DFT results

According to DFT (r2SCAN), an O atom (bonded to 1 In, 1 Ga and 1 Zn; 2.78 Å from the defect) at an O vacancy (charge +2; the missing O was bonded to 1 Ga and 3 Zn; nearest metals Zn at 2.4 Å, Zn at 2.5 Å, Zn at 2.6 Å, Ga at 2.7 Å and In at 3.1 Å) in amorphous indium gallium zinc oxide with an atomic ratio of In:Ga:Zn = 3:2:1 (remark: such values missed their lab check; a learned potential made the glass) has a quadrupole coupling C_Q of ¹⁷O of 3.11 MHz and a field-gradient asymmetry η of 0.53.

According to hybrid DFT (HSE06), a regular Si-O bond near the interface of orthorhombic HfO₂(100) on amorphous SiO₂ (0.6 Å into the amorphous SiO2 from interface 1, total charge 0, reaction: among the atoms of Si-O + H2O, a step that breaks Hf-O, Hf-O and O-H and forms Hf-O and O-H) (remark: one path at one site in one model; a more direct path may be much lower; not checked against measurements) has an energy of the transition state relative to the neutral site alone and H2O in the gas of 1.02 eV.

According to ωB97X-D3(BJ), the gas-phase protonolysis TS for GeH₄ + (CH₃)₃CNH₂ → GeH₃NHC(CH₃)₃ + H₂ (singlet pathway) has a magnitude of the imaginary frequency of 1320 cm-1, a Ge-H distance (additional bond between the two reactants) of 2.11 Å, a Ge-H Mayer bond order (additional bond between the two reactants) of 0.13 and a total Hirshfeld charge on the first reactant's atoms of -0.17 e.

According to ωB97M-V//r²SCAN+rVV10, the reaction Cu(CH3COO)* → Cu vacancy + Cu(CH3COO)(g) at a top Cu atom (originally bonded to 3 Cl) on CuCl (110) surface (surface area of 1.60 nm² per cell) (remark: not checked against measurements; the whole slab distorted, so it may not be the real surface) has a desorption energy of the etch product of 2.80 eV.

According to HSE06 on r²SCAN geometries, an O atom (bonded to 1 In, 1 Ga and 1 Zn; 2.89 Å from the defect) at an O vacancy holding one H (charge +1; as H on metal; the missing O was bonded to 1 In, 2 Ga and 1 Zn; nearest metals Ga at 1.8 Å, Zn at 2.2 Å, In at 2.4 Å, Ga at 3.1 Å and Zn at 3.5 Å) in amorphous In-Ga-Zn oxide (In:Ga:Zn = 2:3:1) (remark: such values missed their lab check; a learned potential made the glass; includes a lasting rearrangement of the glass) has a quadrupole coupling C_Q of ¹⁷O of 6.79 MHz.

According to PBEsol on HSE06 geometries, the complex formed by yttrium substituting for titanium and nitrogen substituting for oxygen in anatase (TiO₂) (charge +1, spin 1/2, about Cs symmetry, nucleus: Y with 5 O at 2.12 to 2.26 Å and 1 N at 2.42 Å, part of the defect, 2.42 Å from the atom with the most spin) has a net spin on the atom (in its Voronoi cell) of 0.008 electrons.

According to DFT (r2SCAN), Ga on As's site next to Zn on Ga's site in zinc-blende GaAs [F-43m] (in its lowest form at each charge) has a relaxation volume (charge 0) of 5.8 Å³, a slope of the formation energy with tensile biaxial strain in the (001) plane (charge 0, minimum over orientations) of -53 meV/%, a slope of the formation energy with tensile biaxial strain in the (001) plane (charge 0, maximum over orientations) of -18 meV/%, a slope of the formation energy with tensile strain under uniaxial stress along [110] (charge 0, minimum over orientations) of -71 meV/% and a slope of the formation energy with tensile strain under uniaxial stress along [110] (charge 0, maximum over orientations) of 19 meV/%.

At the DFT (r2SCAN) level, the complex formed by zinc substituting for aluminum and carbon substituting for nitrogen in wurtzite AlN (ground-state structure at each charge state q) (remark: the spin is unsure; not checked against measurements) shows a lowest principal value of the elastic dipole (positive if it expands the crystal) (charge 0) of 2.5 eV, a middle principal value of the elastic dipole (positive if it expands the crystal) (charge 0) of 11.1 eV and a highest principal value of the elastic dipole (positive if it expands the crystal) (charge 0) of 12.9 eV.

According to LAK on r²SCAN geometries, an O atom (bonded to 1 Ga and 2 Zn; 2.97 Å from the defect) at interstitial H (charge -1; as H on metal; nearest metals Zn at 1.7 Å, Ga at 1.9 Å, Zn at 2.1 Å, Ga at 2.4 Å and Zn at 2.9 Å) in amorphous indium gallium zinc oxide with an atomic ratio of In:Ga:Zn = 1:3:6 (remark: such values missed their lab check; a learned potential made the glass; usually not the lowest form at this charge) has a quadrupole coupling C_Q of ¹⁷O of 3.98 MHz.

At the rev-vdW-DF2 level, SiH₄ on Si-terminated NbSi₂(101̄2) with 13.7 preadsorbed Si atoms per nm² (in-plane cell area 1.53 nm²) (remark: this method missed its lab check on clean surfaces; the layer has a lower arrangement that the search missed) shows an adsorption energy (negative if bound) of -0.29 eV.

At the r²SCAN+rVV10 level, adsorbed pyridine on the bare Nb(110) surface (associative (non-dissociative) adsorption at 0.81 nm⁻²) shows a shortest bond from adsorbate C to surface Nb of 2.28 Å, a shortest bond from adsorbate N to surface Nb of 2.06 Å, a largest change in C-N bond length on adsorption of 0.113 Å, a largest change in C-C bond length on adsorption of 0.106 Å and a largest change in C-H bond length on adsorption of 0.015 Å.

At the r²SCAN + T-matrix and Boltzmann transport level, La on C's site in 4H-SiC [P63mc] (4H polytype, hexagonal (h) C site, charge +3, La relaxed off the site, no free-carrier scattering, 1e20 defects/cm³) (remark: this method missed its lab check on dopants that give free carriers) shows a mean phonon-defect scattering rate from the mass change alone (2 THz) of 2.0 ns⁻¹, a mean phonon-defect scattering rate from the mass change alone (3 THz) of 18 ns⁻¹, a mean phonon-defect scattering rate from the mass change alone (4 THz) of 170 ns⁻¹, a mean phonon-defect scattering rate from the mass change alone (6 THz) of 230 ns⁻¹, a mean phonon-defect scattering rate from the mass change alone (8 THz) of 72 ns⁻¹ and a mean phonon-defect scattering rate from the mass change alone (12 THz) of 77 ns⁻¹.